Mo2ZrHf3Si4 (#38) by PET-MAD-S 1.6 (machine-learned potential) -> transverse wave speed cT in a polycrystalline solid 3.595 km s⁻¹, θD from elastic constants 462.7 K
AlInSe2 (#2) by PBEsol -> transverse wave speed cT in a polycrystalline solid 1.612 km s⁻¹, θD from elastic constants 180.4 K
Fe4AsPO11 (#1) by SevenNet-l3i5 (machine-learned potential) (remark: not the ground state) -> transverse wave speed cT in a polycrystalline solid 3.583 km s⁻¹, θD from elastic constants 527.1 K
SnRu8Ti4Ge3 (#221) by PET-MAD-S 1.6 (machine-learned potential) -> transverse wave speed cT in a polycrystalline solid 3.531 km s⁻¹, θD from elastic constants 482.0 K
MgCd3Sc6Ag2 (I4mm) by r²SCAN -> transverse wave speed cT in a polycrystalline solid 2.627 km s⁻¹, θD from elastic constants 314.0 K
Bi2Ga2Pt4ZrHf3 (#5) by PET-OMAD-S (machine-learned potential) -> transverse wave speed cT in a polycrystalline solid 2.127 km s⁻¹, θD from elastic constants 257.9 K
Ru5CuNi4Co4 (#6) by SevenNet-0 (machine-learned potential) -> transverse wave speed cT in a polycrystalline solid 1.927 km s⁻¹, θD from elastic constants 283.3 K
Hg2CdZn2Se2Te3 (#8) by Stillinger-Weber (force field) -> transverse wave speed cT in a polycrystalline solid 1.768 km s⁻¹, θD from elastic constants 191.4 K
MgCd3HgSeTe4 (P1) by PET-OMat-S+D3(BJ) (machine-learned potential) -> transverse wave speed cT in a polycrystalline solid 1.471 km s⁻¹, θD from elastic constants 153.7 K
CuCo4 (#166) by PBEsol -> transverse wave speed cT in a polycrystalline solid 3.322 km s⁻¹, θD from elastic constants 503.0 K
CoNi3 (#194) by r²SCAN -> transverse wave speed cT in a polycrystalline solid 3.046 km s⁻¹, θD from elastic constants 462.9 K
Mo2VNb3Si2 (#25) by PET-OMat-S (machine-learned potential) -> transverse wave speed cT in a polycrystalline solid 3.482 km s⁻¹, θD from elastic constants 463.5 K
Al4La2SrBaO12 (#139) by SevenNet-l3i5 (machine-learned potential) -> transverse wave speed cT in a polycrystalline solid 3.558 km s⁻¹, θD from elastic constants 524.8 K
Ga2AlCo3Mn3Ta3 (#44) by MACE-MPA-0 (machine-learned potential) -> transverse wave speed cT in a polycrystalline solid 2.899 km s⁻¹, θD from elastic constants 407.9 K
CoZn2MgF8 (#2) by MACE-MPA-0 (machine-learned potential) -> transverse wave speed cT in a polycrystalline solid 3.128 km s⁻¹, θD from elastic constants 453.9 K
Tl2LaAcTe4 (#10) by PBEsol -> transverse wave speed cT in a polycrystalline solid 1.543 km s⁻¹, θD from elastic constants 153.1 K
Na2AgBi3ZrS8 (C2/m) by MACE-MPA-0 (machine-learned potential) -> transverse wave speed cT in a polycrystalline solid 1.931 km s⁻¹, θD from elastic constants 220.1 K
GaAlAg2STe3 (#1) by r²SCAN -> transverse wave speed cT in a polycrystalline solid 1.836 km s⁻¹, θD from elastic constants 202.0 K
VMn2B4 (#1) by SevenNet-0 (machine-learned potential) -> transverse wave speed cT in a polycrystalline solid 3.943 km s⁻¹, θD from elastic constants 653.7 K
RbCsH2BrCl3 (#5) by PET-OMat-S (machine-learned potential) -> transverse wave speed cT in a polycrystalline solid 1.335 km s⁻¹, θD from elastic constants 140.7 K
Zr2Hf2Y3LaO14 (#12) by SevenNet-0 (machine-learned potential) -> transverse wave speed cT in a polycrystalline solid 3.564 km s⁻¹, θD from elastic constants 494.6 K
PtNiNa4Se4 (#8) by MACE-MPA-0 (machine-learned potential) -> transverse wave speed cT in a polycrystalline solid 1.584 km s⁻¹, θD from elastic constants 187.9 K
Al2Zn4AgCuSe8 (#8) by PET-OMat-S+D3(BJ) (machine-learned potential) -> transverse wave speed cT in a polycrystalline solid 2.066 km s⁻¹, θD from elastic constants 243.4 K
HgCd2S2Se (#36) by PBEsol -> transverse wave speed cT in a polycrystalline solid 1.629 km s⁻¹, θD from elastic constants 184.6 K
GaPt2La2Ge5 (#38) by SevenNet-l3i5 (machine-learned potential) -> transverse wave speed cT in a polycrystalline solid 1.502 km s⁻¹, θD from elastic constants 184.5 K
Al4Co5Fe (#123) by PBEsol -> transverse wave speed cT in a polycrystalline solid 4.026 km s⁻¹, θD from elastic constants 595.3 K
Cu3CdCa4O8 (#139) by MACE-MPA-0 (machine-learned potential) -> transverse wave speed cT in a polycrystalline solid 3.457 km s⁻¹, θD from elastic constants 491.8 K
Ti3AlCu12 (Fmm2) by EAM (force field) -> transverse wave speed cT in a polycrystalline solid 1.956 km s⁻¹, θD from elastic constants 275.1 K
Na4Cd4P2BiSb (Pm) by PET-OMat-S (machine-learned potential) -> transverse wave speed cT in a polycrystalline solid 1.755 km s⁻¹, θD from elastic constants 196.9 K
Mo10WTiTa4 (#65) by EAM (force field) -> transverse wave speed cT in a polycrystalline solid 2.883 km s⁻¹, θD from elastic constants 379.1 K
ZrHfS (#44) by PET-OMat-S (machine-learned potential) -> transverse wave speed cT in a polycrystalline solid 2.618 km s⁻¹, θD from elastic constants 321.0 K
CoFeSr2N4 (#36) by PET-OMat-S (machine-learned potential) -> transverse wave speed cT in a polycrystalline solid 2.513 km s⁻¹, θD from elastic constants 347.2 K